compound & symmetry & method & remark & CBM effective mass [m_0] \\
\hline
Cu2SrTe2 & P-3m1, trigonal & DFT (LDA) & doubtful & 0.42 \\
Ga3AlS2Se4 & Cm, monoclinic & DFT-r2SCAN & doubtful & 0.27 \\